Calculated properties

[DFT-HSE06] Sn on Si's site near the interface of Si4O5N2 on Si(001), 1.2 Å into the amorphous Si4O5N2 from interface 2, at a site bonded to 1 N + 3 O (remark: one site in one model): total spin magnetisation in charge state 0 = 0.00 μ_B, d_min of the Sn atom (bond to O, q = 0) = 1.950 Å, IAO charge of the Sn atom, charge state 0 = 1.34 e